DFT results

Crystal  Case  Functional  Remark  Log10 of the equilibrium fractional coverage by the intact molecule, ignoring reactions (250 °C)
methylated a-SiO$_{2}$ slab modeling SiOCH, bearing 2.8 Si-CH$_{3}$ groups and 1.4 OH groups per nm²  RuO4 adsorbed on a full inhibitor layer of acetic acid (bound by AcOH + OH* → C2H3O2* + H2O; 0.7 per nm²), 10 Pa gas pressure, 1.45 nm² cell  transition-state theory on optB88-vdW//r²SCAN+rVV10  not checked against measurements; one patch of a glass that a learned potential made; the slab may have a lower form; with estimated vibrations  -5.5